Calculated properties

tetragonal CSi7 (space group P-4m2), (110) in-plane biaxial strain of -1.6% by r2SCAN meta-GGA => lowest optical phonon frequency at Γ (imaginary shown as negative) 118.2 cm^-1, average κL at room temperature 40.92 W/m·K, κph(300 K) perpendicular to the c axis 42.93 W/m·K, c-axis lattice thermal conductivity at room temperature 36.90 W/m·K, lattice thermal conductivity (κxx + κyy + κzz)/3 at room temperature with one isotope per element 42.18 W/m·K
MgVI4 (space group R-3m), +1.2% uniaxial strain along [11-20] by PET-OMat-S+D3(BJ) (machine-learned potential) => lowest optical phonon frequency at Γ (imaginary shown as negative) 14.35 cm^-1
Cr2MoFe (space group Fm-3m) by MACE-MPA-0 (machine-learned potential) (remark: not the ground state) => lowest optical phonon frequency at Γ (imaginary shown as negative) 168.2 cm^-1
GeSi5C2 (space group Amm2) by r2SCAN meta-GGA => lowest optical phonon frequency at Γ (imaginary shown as negative) 93.16 cm^-1
tetragonal Ba2GeN4Si (space group I-4) by DFT (PBEsol) => lowest optical phonon frequency at Γ (imaginary shown as negative) 109.1 cm^-1, mean clamped-ion dielectric constant 6.283, orientationally averaged refractive index in the long-wavelength limit 2.507, Δn (ne − no) -0.119
rhombohedral Cs4I5Li (space group R-3m) by MACE-MPA-0 (machine-learned potential) => lowest optical phonon frequency at Γ (imaginary shown as negative) -138.0 cm^-1
Sc4SbTe4 (space group C2/m), -1% uniaxial strain along [001] by PET-MAD-S 1.6 (machine-learned potential) => lowest optical phonon frequency at Γ (imaginary shown as negative) 62.62 cm^-1
hexagonal AsBGaN (space group P-6m2), at 1 gigapascals by rev-vdW-DF2 => lowest optical phonon frequency at Γ (imaginary shown as negative) 33.56 cm^-1
tetragonal Pt4Ti3 (space group I4/mmm) by HSE06 hybrid DFT => lowest optical phonon frequency at Γ (imaginary shown as negative) 65.54 cm^-1
cubic AlBa2NbO6 (space group Fm-3m), at 1.5 gigapascals by r2SCAN meta-GGA => lowest optical phonon frequency at Γ (imaginary shown as negative) 141.5 cm^-1, mean clamped-ion dielectric constant 4.534, orientationally averaged refractive index in the long-wavelength limit 2.129, Δn (ne − no) 0.000
Ti2Si3C5 (space group R3m) by DFT (PBEsol) => lowest optical phonon frequency at Γ (imaginary shown as negative) 76.39 cm^-1, mean clamped-ion dielectric constant 11.75, average κL at room temperature 85.75 W/m·K, κph(300 K) perpendicular to the c axis 114.9 W/m·K, lattice thermal conductivity (κxx + κyy + κzz)/3 at room temperature with one isotope per element 94.83 W/m·K, orientationally averaged refractive index in the long-wavelength limit 3.428
orthorhombic MnNi4 (space group Immm) by MEAM (force field) => lowest optical phonon frequency at Γ (imaginary shown as negative) 128.1 cm^-1
CaNi2AgZn2 (space group P-3m1) by vdW-DF2 => lowest optical phonon frequency at Γ (imaginary shown as negative) 81.00 cm^-1
orthorhombic Mg3Se4Zn (space group Amm2), (010) in-plane biaxial strain of -1% by DFT (PBEsol) => lowest optical phonon frequency at Γ (imaginary shown as negative) 19.31 cm^-1, mean clamped-ion dielectric constant 5.064, orientationally averaged refractive index in the long-wavelength limit 2.250
CaP4 (space group P21/c) by DFT (PBEsol) => lowest optical phonon frequency at Γ (imaginary shown as negative) 71.39 cm^-1
orthorhombic Al3AsInP2Sb (space group Amm2), at 4.5 gigapascals by PET-MAD-S 1.6 (machine-learned potential) => lowest optical phonon frequency at Γ (imaginary shown as negative) 30.62 cm^-1